Task: estimate the ωB97X-D3(BJ) result for gaseous RhCl(OH)⁻ (triplet, anion of: chloro(hydroxo)rhodium).
Answer: Rh-Cl internuclear distance 2.321 Å, Rh-O internuclear distance 1.982 Å and Cl-Rh-O bond angle 176 deg

Task: estimate the ωB97X-D3(BJ) result for the protonolysis reaction RhCl(CO)$_2$ + CH$_3$CH(CH$_3$)OH → Rh(CH$_3$CH(CH$_3$)O)(CO)$_2$ + HCl in the gas phase.
Answer: r(Rh–Cl) of the reacting bond in the first reactant 2.24 Å, MBO(Rh–Cl) for the reacting bond in the first reactant 0.84, Hirshfeld charge q_Rh in reactant 1 0.27 e, separation between the H and O atoms of the second reactant's reacting bond 0.96 Å and Mayer bond order of the reacting H-O bond in the second reactant 0.98

Q: What does ωB97X-D3(BJ) give for the reactant-complex minimum on the gas-phase potential energy surface for the silylation RhCl3 + SiH4 → Rh(SiH3)Cl2 + HCl (singlet)?
A: The distance between the Rh and Cl atoms whose bond is broken in the reaction is 2.22 Å, the Mayer bond order of the Rh–Cl bond broken in the reaction is 0.97, the distance between the H and Si atoms whose bond is broken in the reaction is 1.88 Å, the Mayer bond order of the H–Si bond broken in the reaction is 0.29, the Rh-Si bond distance (bond that forms during the reaction) is 2.21 Å and the bond order (Mayer) of the Rh–Si bond formed on going from reactants to products is 0.86.

Task: estimate the ωB97X-D3(BJ) result for the gas-phase RhCl(CO)$_2$ + AlI$_3$ ligand-exchange product complex before dissociation into RhI(CO)$_2$ and AlClI$_2$ (singlet).
Answer: distance between the Rh and Cl atoms whose bond is broken in the reaction 3.74 Å, Mayer bond order of the Rh–Cl bond broken in the reaction 0.03, distance between the Al and I atoms whose bond is broken in the reaction 2.57 Å, Mayer bond order of the Al–I bond broken in the reaction 0.75, Rh-I bond distance (bond that forms during the reaction) 2.66 Å and bond order (Mayer) of the Rh–I bond formed on going from reactants to products 0.58

Task: estimate the ωB97X-D3(BJ) result for the gas-phase ligand exchange Rh(CH2CHCHCH2)Cp + AlCl3 → Rh(CH2CHCHCH2)Cl + AlCpCl2.
Answer: new Rh–Cl bond length in the first product 2.24 Å, Mayer bond order (MBO) of the newly formed Rh–Cl bond in the first product 0.85, first product's Hirshfeld charge on rhodium 0.33 e, r(Al–C) for the bond formed in the second product 2.19 Å, MBO of the newly formed Al–C bond in product 2 2.18 and Hirshfeld (stockholder) charge on the second product's Al atom 0.46 e

Task: estimate the ωB97X-D3(BJ) result for the gas-phase protolysis Rh(acac)3 + HCl → Rh(acac)2Cl + Hacac (Hacac: acetylacetone (enol), acac: acetylacetonate).
Answer: new Rh–Cl bond length in the first product 2.22 Å, Mayer bond order (MBO) of the newly formed Rh–Cl bond in the first product 1.05, first product's Hirshfeld charge on rhodium 0.55 e, r(H–O) for the bond formed in the second product 1.01 Å and MBO of the newly formed H–O bond in product 2 0.86

Q: What does ωB97X-D3(BJ) give for the gas-phase RhCl3 + Al(CH3)3 ligand-exchange product complex before dissociation into Rh(CH3)Cl2 and Al(CH3)2Cl (singlet)?
A: The distance between the Rh and Cl atoms whose bond is broken in the reaction is 4.09 Å, the Mayer bond order of the Rh–Cl bond broken in the reaction is 0.00, the distance between the Al and C atoms whose bond is broken in the reaction is 3.39 Å, the Mayer bond order of the Al–C bond broken in the reaction is 0.00, the Rh-C bond distance (bond that forms during the reaction) is 1.99 Å and the bond order (Mayer) of the Rh–C bond formed on going from reactants to products is 1.11.

Task: estimate the ωB97X-D3(BJ) result for gaseous RhCl3 (name: rhodium trichloride) (remark: a ground state's spin is unsure).
Answer: center-to-ligand Rh-Cl separation 2.157 Å, smallest angle between two Rh–Cl bonds at the same Rh atom 104 deg and maximum Cl-Rh-Cl angle 105 deg

Q: What does ωB97X-D3(BJ) give for the reactant adduct in the vapor-phase ligand-exchange step RhCl(PF3)2 + Si2H6 → RhH(PF3)2 + SiH3SiH2Cl (singlet)?
A: The distance between the Rh and Cl atoms whose bond is broken in the reaction is 2.33 Å, the Mayer bond order of the Rh–Cl bond broken in the reaction is 0.78, the distance between the Si and H atoms whose bond is broken in the reaction is 1.60 Å, the Mayer bond order of the Si–H bond broken in the reaction is 0.60, the Rh-H bond distance (bond that forms during the reaction) is 1.73 Å and the bond order (Mayer) of the Rh–H bond formed on going from reactants to products is 0.36.

Task: estimate the ωB97X-D3(BJ) result for the gas-phase RhCl3 + AlH(CH3)2 ligand-exchange product complex before dissociation into RhHCl2 and Al(CH3)2Cl (singlet).
Answer: distance between the Rh and Cl atoms whose bond is broken in the reaction 2.71 Å, Mayer bond order of the Rh–Cl bond broken in the reaction 0.29, distance between the Al and H atoms whose bond is broken in the reaction 3.51 Å, Mayer bond order of the Al–H bond broken in the reaction 0.00, Rh-H bond distance (bond that forms during the reaction) 1.50 Å and bond order (Mayer) of the Rh–H bond formed on going from reactants to products 0.93

Q: What does ωB97X-D3(BJ) give for the pre-reaction complex of the gas-phase ligand exchange RhCl(CO)$_2$ + SiH$_2$I$_2$ → RhI(CO)$_2$ + SiH$_2$ClI (singlet)?
A: The distance between the Rh and Cl atoms whose bond is broken in the reaction is 2.33 Å, the Mayer bond order of the Rh–Cl bond broken in the reaction is 0.63, the distance between the Si and I atoms whose bond is broken in the reaction is 2.48 Å, the Mayer bond order of the Si–I bond broken in the reaction is 0.96, the Rh-I bond distance (bond that forms during the reaction) is 2.64 Å and the bond order (Mayer) of the Rh–I bond formed on going from reactants to products is 0.54.

Task: estimate the ωB97X-D3(BJ) result for the post-reaction complex of the silylation RhCl(CO)$_2$ + Si$_2$H$_6$ → Rh(SiH$_3$)(CO)$_2$ + SiH$_3$Cl in the gas phase (singlet).
Answer: distance between the Rh and Cl atoms whose bond is broken in the reaction 3.30 Å, Mayer bond order of the Rh–Cl bond broken in the reaction 0.08, Si···Si separation for the bond broken by the reaction 4.34 Å, Mayer bond order of the Si-Si bond cleaved in the reaction 0.03, Rh-Si bond distance (bond that forms during the reaction) 2.42 Å and bond order (Mayer) of the Rh–Si bond formed on going from reactants to products 0.84

Task: estimate the ωB97X-D3(BJ) result for the reactant adduct in the vapor-phase ligand-exchange step RhCl(PF3)2 + AlH(CH3)2 → RhH(PF3)2 + Al(CH3)2Cl (singlet).
Answer: distance between the Rh and Cl atoms whose bond is broken in the reaction 2.41 Å, Mayer bond order of the Rh–Cl bond broken in the reaction 0.53, distance between the Al and H atoms whose bond is broken in the reaction 1.59 Å, Mayer bond order of the Al–H bond broken in the reaction 0.88, Rh-H bond distance (bond that forms during the reaction) 3.00 Å and bond order (Mayer) of the Rh–H bond formed on going from reactants to products 0.06

Q: What does ωB97X-D3(BJ) give for gaseous RhClBr2⁻ (quartet, anion of: dibromochlororhodium) (remark: a ground state's spin is unsure)?
A: The Rh-Cl internuclear distance is 2.335 Å, the center-to-ligand Rh-Br separation is 2.468 Å, the bromine–rhodium–bromine angle is 119 deg and the Br-Rh-Cl bond angle is 120 deg.

Q: What does ωB97X-D3(BJ) give for the pre-reaction complex of the gas-phase ligand exchange RhCl(CO)$_2$ + Al(C$_2$H$_5$)$_3$ → Rh(C$_2$H$_5$)(CO)$_2$ + Al(C$_2$H$_5$)$_2$Cl (singlet)?
A: The distance between the Rh and Cl atoms whose bond is broken in the reaction is 2.31 Å, the Mayer bond order of the Rh–Cl bond broken in the reaction is 0.84, the distance between the Al and C atoms whose bond is broken in the reaction is 2.21 Å, the Mayer bond order of the Al–C bond broken in the reaction is 0.45, the Rh-C bond distance (bond that forms during the reaction) is 2.17 Å and the bond order (Mayer) of the Rh–C bond formed on going from reactants to products is 0.60.

Task: estimate the ωB97X-D3(BJ) result for an intermediate of the gas-phase ligand exchange RhCl(CO)2 + AlH3 → RhH(CO)2 + AlH2Cl (singlet, with both the old and the new bonds).
Answer: distance between the Rh and Cl atoms whose bond is broken in the reaction 2.39 Å, Mayer bond order of the Rh–Cl bond broken in the reaction 0.45, distance between the Al and H atoms whose bond is broken in the reaction 1.77 Å, Mayer bond order of the Al–H bond broken in the reaction 0.41, Rh-H bond distance (bond that forms during the reaction) 1.68 Å and bond order (Mayer) of the Rh–H bond formed on going from reactants to products 0.49

Task: estimate the ωB97X-D3(BJ) result for the transition state for the gas-phase silylation reaction RhCl(CO)$_2$ + Si$_2$Cl$_6$ → Rh(SiCl$_3$)(CO)$_2$ + SiCl$_4$ (singlet path, step 1 of 2).
Answer: distance between the Rh and Cl atoms whose bond is broken in the reaction 2.31 Å, Mayer bond order of the Rh–Cl bond broken in the reaction 0.89, Si···Si separation for the bond broken by the reaction 2.42 Å, Mayer bond order of the Si-Si bond cleaved in the reaction 0.70, Rh-Si bond distance (bond that forms during the reaction) 2.61 Å and bond order (Mayer) of the Rh–Si bond formed on going from reactants to products 0.41

Task: estimate the ωB97X-D3(BJ) result for gaseous RhCl2 (name: rhodium dichloride).
Answer: center-to-ligand Rh-Cl separation 2.204 Å and chlorine–rhodium–chlorine angle 180 deg

Task: estimate the ωB97X-D3(BJ) result for gaseous RhCl2(NH2)⁺ (doublet, cation of: amidodichlororhodium).
Answer: center-to-ligand Rh-Cl separation 2.112 Å, Rh-N internuclear distance 1.761 Å, chlorine–rhodium–chlorine angle 132 deg and Cl-Rh-N bond angle 114 deg

Task: estimate the ωB97X-D3(BJ) result for vapor-phase SiH2 insertion into a bond of RhCl3 producing Rh(SiH2Cl)Cl2 (remark: a ground state's spin is unsure).
Answer: r(Rh–Cl) of the reacting bond in the first reactant 2.16 Å, MBO(Rh–Cl) for the reacting bond in the first reactant 1.09 and Hirshfeld charge q_Rh in reactant 1 0.47 e

Task: estimate the ωB97X-D3(BJ) result for gaseous RhClBr2 (name: dibromochlororhodium) (remark: a ground state's spin is unsure).
Answer: Rh-Cl internuclear distance 2.158 Å, center-to-ligand Rh-Br separation 2.288 Å, bromine–rhodium–bromine angle 100 deg and Br-Rh-Cl bond angle 103 deg

Q: What does ωB97X-D3(BJ) give for the product complex of the gas-phase ligand exchange RhCl(CO)2 + Al(N(CH3)2)3 → Rh(N(CH3)2)(CO)2 + Al(N(CH3)2)2Cl (singlet)?
A: The distance between the Rh and Cl atoms whose bond is broken in the reaction is 3.86 Å, the Mayer bond order of the Rh–Cl bond broken in the reaction is 0.00, the distance between the Al and N atoms whose bond is broken in the reaction is 1.91 Å, the Mayer bond order of the Al–N bond broken in the reaction is 0.73, the Rh-N bond distance (bond that forms during the reaction) is 2.13 Å and the bond order (Mayer) of the Rh–N bond formed on going from reactants to products is 0.39.

Q: What does ωB97X-D3(BJ) give for the reactant-complex minimum on the gas-phase potential energy surface for the silylation RhCl3 + Si2H6 → Rh(SiH3)Cl2 + SiH3Cl (singlet)?
A: The distance between the Rh and Cl atoms whose bond is broken in the reaction is 2.23 Å, the Mayer bond order of the Rh–Cl bond broken in the reaction is 1.00, the Si···Si separation for the bond broken by the reaction is 2.29 Å, the Mayer bond order of the Si-Si bond cleaved in the reaction is 0.91, the Rh-Si bond distance (bond that forms during the reaction) is 2.66 Å and the bond order (Mayer) of the Rh–Si bond formed on going from reactants to products is 0.33.

Task: estimate the ωB97X-D3(BJ) result for gaseous RhCl4⁺ (singlet, cation of: rhodium tetrachloride).
Answer: center-to-ligand Rh-Cl separation 2.117 Å, smallest angle between two Rh–Cl bonds at the same Rh atom 109 deg and maximum Cl-Rh-Cl angle 110 deg